Task: estimate the r2SCAN meta-GGA result for a vacancy on the Si site near the SiO2-on-4H-SiC(11-20) interface (0.7 Å into 4H-SiC from interface 2, site bonded to 3 C + 1 O) (remark: one site in one model; the defect moves or rebonds away from this site; includes a wider rearrangement of the stack; its rebonding leaves an atom further out short of a bond; the same calculation in HSE06 missed its lab check).
Answer: +1/-1 trap level above the valence band edge of 4H-SiC 1.74 eV and -1/-2 trap level above the valence band edge of 4H-SiC 2.28 eV